Computed values

- AuScO2 (#194), -1% equibiaxial strain in (0001): DFT-PBEsol mh* (harmonic average over directions) 0.573 m₀, ΔE vs. the undeformed cell 2.004 meV atom⁻¹, avg. in-plane stress (+ = tension) -2.227 GPa